First-principles data

compound, symmetry, case, functional, energy released on H2O uptake [eV per molecule], first-step gravimetric H2O capacity [%]
monoclinic Ba2MgCl6, P21/c, species: H2O, r2SCAN+rVV10, 1.01, 3.5